| compound | case | theory | remark | stable charge with the Fermi level at the VBM of amorphous InGa3Zn2O8 [e] | stable charge with the Fermi level at the CBM of amorphous InGa3Zn2O8 [e] |
|---|---|---|---|---|---|
| N substituting for O, with H added, near the a-HfO2/a-InGa3Zn2O8 interface | z = 2.3 Å into amorphous InGa3Zn2O8, with z = 0 at interface 1 | TASK | one site in one model; shallow levels aren't counted; the passivant doesn't stay bonded at the defect; includes a wider rearrangement of the stack; a more oxidized form may be more stable; its depth differs with its charge | 6 | 0.00 |